Simulation summary

Q: What does r²SCAN+rVV10//rev-vdW-DF2 give for HN(CH<sub>3</sub>)<sub>2</sub> on Mo(110) (remark: the same calculation in rev-vdW-DF2 missed its lab check on binding energies)?
A: The harmonic-oscillator adsorption free energy at 10 Pa, 200 °C is -0.16 eV, the harmonic-oscillator adsorption free energy at 10 Pa, 300 °C is 0.09 eV and the harmonic-oscillator adsorption free energy at 10 Pa, 400 °C is 0.34 eV.

Task: estimate the optB88-vdW//rev-vdW-DF2 result for dmbd adsorbed on Ru(0001) (dmbd: 2,3-dimethylbutadiene) (remark: the same calculation in rev-vdW-DF2 missed its lab check on binding energies).
Answer: harmonic-oscillator adsorption free energy at 10 Pa, 200 °C -0.96 eV, harmonic-oscillator adsorption free energy at 10 Pa, 300 °C -0.66 eV and harmonic-oscillator adsorption free energy at 10 Pa, 400 °C -0.37 eV